Within r2SCAN+rVV10, tetragonal (P42/nmc) HfO2 with S on 3.12% of the anion sites (stress-free, Hf32O62S2 cell) (remark: the tetragonal cell is distorted, and is tetragonal only on average) is found to have a mean Z* of Hf of 5.24 e, a mean Z* of O of -2.64 e and a mean Z* of S of -1.93 e.